Relaxed structures from a DFT study of the aqueous cleavage of the Hf-O bond of Hf(OH)3-OY(OH)2(H2O) (a cluster model of doped or mixed HfO2) by water; 3 further explicit waters, hydrolysis

They can include metastable forms and fragments. Learned potentials proposed many of the starting structures.

The products' complex (15 H, 1 Hf, 11 O and 1 Y atoms, singlet), relaxed in B3LYP-D4 in a continuum of water:
28
pbc="F F F"
O 1.383 -1.468 -0.927
Y 1.024 0.497 -2.215
O 1.057 1.992 -3.709
O 2.465 -0.799 -3.624
O 1.569 1.6 -0.399
Hf -1.111 -0.394 2.273
O -0.163 -0.239 4.07
O -2.627 0.89 2.779
O 0.688 -1.2 1.525
O -1.127 0.13 -1.994
O -1.922 -0.761 0.202
O -0.296 1.466 1.294
O -2.162 -2.105 2.639
H 1.095 -1.396 0.055
H 1.157 2.545 -4.489
H -2.399 -1.585 0.029
H 3.042 -1.486 -3.253
H -0.597 0.197 4.816
H -2.589 1.855 2.785
H -2.175 -2.491 3.525
H -0.883 2.222 1.15
H -1.791 0.689 -2.422
H -1.602 -0.374 -0.725
H 0.485 1.535 0.604
H 1.495 -1.096 2.047
H 1.085 -2.333 -1.245
H 1.935 2.494 -0.442
H 2.964 -0.387 -4.346
